First-principles data

Rh3Sn (Pm-3m, No. 221)
functional: PET-OMAD-S (machine-learned potential)
remark: without LO-TO splitting
highest Γ-point phonon frequency: 222 cm^-1

As4In2Sr3 (C2/m, No. 12)
functional: PBEsol
remark: without LO-TO splitting
highest Γ-point phonon frequency: 219 cm^-1

RhZnSn (F-43m)
functional: PBEsol
remark: without LO-TO splitting
highest Γ-point phonon frequency: 194 cm^-1

WMoIrAg (Pmma)
functional: PET-OMat-S (machine-learned potential)
remark: without LO-TO splitting
highest Γ-point phonon frequency: 231 cm^-1

Ir8Ni2V (C2/m, No. 12)
functional: PET-OMat-S (machine-learned potential)
remark: without LO-TO splitting
highest Γ-point phonon frequency: 240 cm^-1

CoIr2Zn (I-4m2, No. 119)
functional: PET-OMat-S (machine-learned potential)
remark: without LO-TO splitting
highest Γ-point phonon frequency: 235 cm^-1

InSe3Y (P2_1/m, No. 11)
functional: PBEsol
remark: without LO-TO splitting
highest Γ-point phonon frequency: 248 cm^-1

Co2Pd3Ni4 (C2/m)
functional: EAM (force field)
remark: without LO-TO splitting
highest Γ-point phonon frequency: 255 cm^-1

NiAu6Cu5 (Immm)
functional: EAM (force field)
remark: without LO-TO splitting
highest Γ-point phonon frequency: 199 cm^-1

Hf2N5NbZr2 (I4mm, No. 107)
functional: MACE-MPA-0 (machine-learned potential)
remark: without LO-TO splitting
highest Γ-point phonon frequency: 496 cm^-1

Sc2Cu2Bi (P4/mbm)
functional: PBEsol
remark: without LO-TO splitting
highest Γ-point phonon frequency: 249 cm^-1

HfSn4Ti6 (R-3m, No. 166)
functional: PBEsol
remark: without LO-TO splitting
highest Γ-point phonon frequency: 272 cm^-1